Calculated properties

PbSiP₂ (space group P3m1); DFT-HSE06; calculated smallest direct gap 1.617 eV
VNbC₂ (space group P4/mmm), on the lattice of ZrNbC2; DFT-PBE; mean distance to the nearest neighbour 2.286 Å; mean distance from the V site to its 6 nearest neighbours 2.295 Å
Zr₃SiO₈ (space group P4̄3m), +3.6% uniaxial strain along [110]; PET-OMat-S+D3(BJ) (machine-learned potential); volume 10.8 Å³ per atom
Mg3ZnO4 (space group P4/mmm), at 20 GPa; DFT-r2SCAN; lowest optical phonon at the zone centre (negative if imaginary) 160.4 cm⁻¹; mean electronic relative permittivity 3.296
CsYCd₈ (space group C2/m); DFT-PBE; density 5.641 g/cm³; mean distance to the nearest neighbour 3.028 Å; lattice constant a 14.37 Å; lattice constant b 4.971 Å; lattice constant c 9.481 Å; β of the conventional cell 103.0 °
zinc-blende Si₀.₅Ge₀.₅, -2.25% biaxial strain in the (001) plane; DFT-PBEsol; mean in-plane stress, positive in tension -3.648 GPa
CoNi3GeSi3 (space group Pm); DFT-PBEsol; mean distance from the Co site to its 10 nearest neighbours 2.462 Å
ordered MgS₀.₅Se₀.₅ (space group P4̄m2); DFT-PBEsol; elastic constant C33 63.87 GPa; elastic constant C44 24.51 GPa; Poisson's ratio (Hill average) 0.359; longitudinal speed of sound in a polycrystal 5.239 km/s; transverse speed of sound in a polycrystal 2.457 km/s; elastic Debye temperature 284.4 K
PtNi2 (space group Immm), -3% uniaxial strain along [100], other dimensions held; DFT-PBEsol; magnetic moment 0.55 μB per atom
FeCr2O4 (space group Fd-3m), +2% biaxial strain in the (001) plane, other dimensions held; DFT-PBEsol; mean distance to the nearest neighbour 1.985 Å; shortest distance from Fe to its first shell of neighbours 1.982 Å; longest distance from Fe to its first shell of neighbours 1.982 Å
Mo₆SnS₈ Chevrel phase, +1.6% biaxial strain in the (10-10) plane, other dimensions held; GFN1-xTB (tight binding); density of states within about 0.4 eV of the Fermi level 0.608 states/eV per atom; energy relative to the unstrained cell 6.099 meV/atom; mean in-plane stress, positive in tension 3.079 GPa
AgPd (space group P3m1), -2.4% biaxial strain in the (11-20) plane; AM05; mean Fermi velocity 4.308 10⁵ m/s; energy relative to the unstrained cell 11.47 meV/atom; mean in-plane stress, positive in tension -4.746 GPa